Computed values

formula & space group & case & method & remark & Voronoi atomic spin population ρ [electrons] \\
\hline
HfZrO4 & Pc & N on O's site next to N on O's site, polar orthorhombic phase, Hf and Zr in alternate (001) planes, charge -1, spin 1/2, on the O site with 2 Hf and 1 Zr at a mean 2.11 Å and the O site with 2 Hf and 2 Zr at a mean 2.19 Å, about C1 symmetry, nucleus: Zr with 5 O at 2.06 to 2.29 Å and 2 N at 2.09 to 2.21 Å, 2.21 Å from the atom with the most spin & PBEsol on HSE06 geometries & this charge is never the stable one & -0.013 \\